Simulation summary

zirconium(IV) oxide (010) in Pca2$_{1}$, #29 (terminated by O over Zr, O and O) was studied in r²SCAN, where its energy of filled surface states above the top of the valence band equals 0.31 eV, its empty surface state depth below E$_{C}$ equals 0.18 eV and its half the trace of the surface stress tensor (tensile positive) equals -0.7 N/m. Within r²SCAN, lutetium orthotantalate (001) in I4$_{1}$/a, #88 (terminated by 2 O over LuTa) is found to have an energy of filled surface states above the top of the valence band of 0.30 eV and a half the trace of the surface stress tensor (tensile positive) of 2.0 N/m. Within r²SCAN, orthorhombic scandium tungstate (010) (terminated by 4 O over W and 2 W) is found to have an energy of filled surface states above the top of the valence band of 2.22 eV and a half the trace of the surface stress tensor (tensile positive) of 0.0 N/m. Within r²SCAN, ordered Cd$_{0.5}$Zn$_{0.5}$SiAs$_{2}$ (100) in I$\bar{4}$, #82 (terminated by As over As and CdZnSi$_{2}$) is found to have an energy of filled surface states above the top of the valence band of 0.13 eV and a half the trace of the surface stress tensor (tensile positive) of 1.2 N/m. The (10-10) surface of Sr3Ga3Ge2NbO14 in P321 (ending in O over Sr) was studied in r²SCAN, where its energy of filled surface states above the top of the valence band equals 1.02 eV and its half the trace of the surface stress tensor (tensile positive) equals -0.7 N/m. Within r²SCAN, barium selenite (10$\bar{1}$) in P2$_{1}$/m, #11 (terminated by Se over 2 O) is found to have an energy of filled surface states above the top of the valence band of 0.18 eV and a half the trace of the surface stress tensor (tensile positive) of 0.2 N/m. melilite-type Ba$_{2}$ZnGe$_{2}$OS$_{6}$ (201) (terminated by S over S, S and Ge) was studied in r²SCAN, where its energy of filled surface states above the top of the valence band equals 0.94 eV and its half the trace of the surface stress tensor (tensile positive) equals 0.2 N/m. Within r2SCAN+rVV10, the (001) surface of C8H12MgN2O8 in P21/c (ending in half a plane of O over H, 2 H, O, C, CHO, CH2N, MgC2O2, CH2N, CHO, C, O, 2 H, H, 2 O and H) is found to have an energy of filled surface states above the top of the valence band of 0.63 eV and a half the trace of the surface stress tensor (tensile positive) of 0.2 N/m. Within r²SCAN, aluminium phosphite (11$\bar{2}$2) in P6$_{3}$/m, #176 (terminated by H over 2 O (out of PO$_{3}$), Al$_{2}$HPO$_{2}$ (out of Al$_{2}$HP$_{2}$O$_{2}$), O, P (out of Al$_{2}$HP$_{2}$O$_{2}$), PO (out of PO$_{3}$), H and 2 O) is found to have an energy of filled surface states above the top of the valence band of 0.55 eV, an empty surface state depth below E$_{C}$ of 0.41 eV and a half the trace of the surface stress tensor (tensile positive) of 0.4 N/m. Within r²SCAN, the (001) surface of Sc2GeO5 in C2/c (ending in GeO over Sc) is found to have an energy of filled surface states above the top of the valence band of 0.22 eV, an empty surface state depth below E$_{C}$ of 0.21 eV and a half the trace of the surface stress tensor (tensile positive) of 1.7 N/m. BaSrHfSnO$_{6}$ (110) in F$\bar{4}$3m, #216 (terminated by a half-occupied layer of O over BaSrHfSnO$_{2}$) was studied in r²SCAN, where its energy of filled surface states above the top of the valence band equals 0.45 eV, its empty surface state depth below E$_{C}$ equals 1.41 eV and its half the trace of the surface stress tensor (tensile positive) equals 0.9 N/m. cupric chromite (110) in I4$_{1}$/amd, #141 (terminated by a half-occupied layer of Cu over 2 O) was studied in r²SCAN, where its energy of filled surface states above the top of the valence band equals 0.13 eV and its half the trace of the surface stress tensor (tensile positive) equals -0.7 N/m. Within r2SCAN+rVV10, the (100) surface of Ba2ZnS3 in Pnma (ending in Zn over S) is found to have an energy of filled surface states above the top of the valence band of 0.28 eV and a half the trace of the surface stress tensor (tensile positive) of 0.8 N/m. Lu$_{6}$Ge$_{4}$O$_{17}$ (001) in P2/c, #13 (terminated by Lu over O and O) was studied in r²SCAN, where its energy of filled surface states above the top of the valence band equals 0.32 eV, its empty surface state depth below E$_{C}$ equals 0.50 eV and its half the trace of the surface stress tensor (tensile positive) equals 0.5 N/m. Within r²SCAN, BaMg$_{2}$F$_{6}$ (112) in P4/mmm, #123 (terminated by Mg over 2 F) is found to have an energy of filled surface states above the top of the valence band of 0.74 eV, an empty surface state depth below E$_{C}$ of 0.41 eV and a half the trace of the surface stress tensor (tensile positive) of -0.6 N/m. Ba$_{2}$SeO$_{5}$ (100) in I4mm, #107 (terminated by 2 O over Ba$_{2}$SeO) was studied in r²SCAN, where its energy of filled surface states above the top of the valence band equals 0.26 eV and its half the trace of the surface stress tensor (tensile positive) equals 0.3 N/m. SrNi$_{2}$F$_{6}$ (11$\bar{2}$0) in P$\bar{3}$1m, #162 (terminated by 2 F over F) was studied in r2SCAN+U, where its energy of filled surface states above the top of the valence band equals 0.44 eV, its empty surface state depth below E$_{C}$ equals 0.50 eV and its half the trace of the surface stress tensor (tensile positive) equals 0.3 N/m. Within r2SCAN+rVV10, the (010) surface of Sr2YGaTe5 in Cmc21 (ending in half a plane of Te over Te) is found to have an energy of filled surface states above the top of the valence band of 0.73 eV and a half the trace of the surface stress tensor (tensile positive) of -0.2 N/m. The (001) surface of Ba2Si3O8 in P21 (ending in O over Ba) was studied in r²SCAN, where its energy of filled surface states above the top of the valence band equals 1.95 eV, its empty surface state depth below E$_{C}$ equals 1.47 eV and its half the trace of the surface stress tensor (tensile positive) equals -0.6 N/m. Within r2SCAN+U, Sr$_{2}$Mn$_{2}$SnO$_{8}$ (31$\bar{1}$) in C2/m, #12 (terminated by 2 O over Mn) is found to have an energy of filled surface states above the top of the valence band of 0.38 eV and a half the trace of the surface stress tensor (tensile positive) of 0.7 N/m. strontium selenite (011) in Pnma, #62 (terminated by O over Sr) was studied in r²SCAN, where its energy of filled surface states above the top of the valence band equals 0.21 eV and its half the trace of the surface stress tensor (tensile positive) equals 0.8 N/m. K$_{3}$Zr(SO$_{4}$)F$_{5}$·H$_{2}$O (011) in P2$_{1}$/c, #14 (terminated by H over K$_{2}$F$_{2}$ (out of K$_{2}$O$_{2}$F$_{3}$), F (out of FH), O, a half-occupied layer of Zr$_{2}$H$_{2}$, F, K, H (out of FH), O$_{2}$F (out of K$_{2}$O$_{2}$F$_{3}$), FH and O) was studied in r²SCAN, where its energy of filled surface states above the top of the valence band equals 0.33 eV and its half the trace of the surface stress tensor (tensile positive) equals 0.1 N/m. Within r2SCAN+U, LaCoSeO$_{6}$ (11$\bar{2}$2) in P312, #149 (terminated by O over 2 O) is found to have an energy of filled surface states above the top of the valence band of 0.12 eV, an empty surface state depth below E$_{C}$ of 0.90 eV and a half the trace of the surface stress tensor (tensile positive) of 2.0 N/m. Within r²SCAN, BaMnO$_{2}$Se (131) in Cmcm, #63 (terminated by MnO over O) is found to have an energy of filled surface states above the top of the valence band of 0.23 eV and a half the trace of the surface stress tensor (tensile positive) of 0.7 N/m. The (012) surface of C20H28N8Na2NiO6 in P-1 (ending in N (out of NH) over H (out of 3 H), C (out of C2O), H (out of CNH), CN (out of C2NH2), H (out of CH), C (out of CH), CH2 (out of C2NH2), OH, CN (out of CNH), CO (out of C2O), 2 H (out of 3 H), Na, H (out of NH) and C) was studied in r2SCAN+rVV10, where its energy of filled surface states above the top of the valence band equals 0.18 eV and its half the trace of the surface stress tensor (tensile positive) equals 0.1 N/m. silver(I) dicyanamide (10$\bar{1}$0) in P3$_{1}$21, #152 (terminated by N over C, a half-occupied layer of C$_{2}$N$_{2}$, N, Ag and N) was studied in r2SCAN+rVV10, where its energy of filled surface states above the top of the valence band equals 0.35 eV and its half the trace of the surface stress tensor (tensile positive) equals 0.0 N/m. Within r2SCAN+U, the (010) surface of BaVAs2O8 in P21/c (ending in O over O, As and O) is found to have an energy of filled surface states above the top of the valence band of 0.26 eV, an empty surface state depth below E$_{C}$ of 0.17 eV and a half the trace of the surface stress tensor (tensile positive) of 0.3 N/m. The (101) surface of HgCdSe2 in I-42d (ending in half a plane of Se over Hg, Se and Cd) was studied in r2SCAN+rVV10, where its energy of filled surface states above the top of the valence band equals 0.23 eV and its half the trace of the surface stress tensor (tensile positive) equals 0.3 N/m. Ca$_{2}$MnTaO$_{6}$ (12$\bar{1}$) in P2$_{1}$/m, #11 (terminated by a half-occupied layer of O over a half-occupied layer of O and 2 O) was studied in r2SCAN+U, where its energy of filled surface states above the top of the valence band equals 0.19 eV and its half the trace of the surface stress tensor (tensile positive) equals 1.1 N/m. strontium acetylide-II (111) in C2/c, #15 (terminated by C over Sr) was studied in r²SCAN, where its energy of filled surface states above the top of the valence band equals 0.19 eV and its half the trace of the surface stress tensor (tensile positive) equals 0.3 N/m. Within r²SCAN, tetragonal perovskite strontium hafnium oxide (100) (terminated by O over SrHfO) is found to have an energy of filled surface states above the top of the valence band of 0.27 eV and a half the trace of the surface stress tensor (tensile positive) of 0.5 N/m. Within r²SCAN, strontium zinc niobate (10$\bar{1}$1) in P$\bar{3}$m1, #164 (terminated by a half-occupied layer of ZnO$_{2}$ over SrO) is found to have an energy of filled surface states above the top of the valence band of 0.27 eV, an empty surface state depth below E$_{C}$ of 0.13 eV and a half the trace of the surface stress tensor (tensile positive) of 0.2 N/m.